DFT results

r2SCAN+U predicts that triclinic Pd₃NiK₂F₁₂ in No. 1 has a Bader volume averaged over K sites of 21.5 Å³, a Bader volume averaged over Ni sites of 8.7 Å³, a Bader volume averaged over Pd sites of 13.2 Å³ and a Bader volume averaged over F sites of 14.8 Å³.
r2SCAN predicts that ScHfGa4 in Immm has an imaginary dielectric function ε2 (interband only) at 3 eV of 20 and an imaginary dielectric function ε2 (interband only) at 5 eV of 13.
r2SCAN predicts that hexagonal GaCoTa in No. 189 has a μ_Ta of 0.05 Bohr magnetons.
r2SCAN gives hexagonal Zr₈Hf in No. 191 an imaginary dielectric function ε2 (interband only) at 0.5 eV of 63, an imaginary dielectric function ε2 (interband only) at 0.75 eV of 48, an imaginary dielectric function ε2 (interband only) at 1 eV of 38, an imaginary dielectric function ε2 (interband only) at 1.25 eV of 34, an imaginary dielectric function ε2 (interband only) at 1.5 eV of 28 and an imaginary dielectric function ε2 (interband only) at 2 eV of 24.
r2SCAN gives orthorhombic Fe₁₀Cr₂Y in No. 71 a logarithmic volume derivative of the magnetic moment of 0.95 and an inverse volume compressibility of 131 GPa.
r2SCAN+U gives triclinic V₄O₇F₅ in No. 1 a bulk modulus B of 35 GPa.
r2SCAN gives cubic PtRhFe₄ in No. 216 a density of states at the Fermi energy of 0.48 per eV per atom.
r2SCAN gives trigonal Al₂Pd₂TiMg in No. 164 a first-neighbor distance r(Pd–Al) of 2.53 Å, a first-neighbor distance r(Ti–Al) of 2.86 Å and a first-neighbor distance r(Mg–Ti) of 2.88 Å.